crystal	space group	functional	remark	E_mix (ref. PtS2 and PtSe2, both P-3m1) [meV/atom]
PtSeS	P3m1	r2SCAN+rVV10	doubtful: it includes the strain energy of another functional's geometry	11.81
trigonal ordered PtSe0.5S1.5	P-3m1	SCAN+rVV10	-	3.148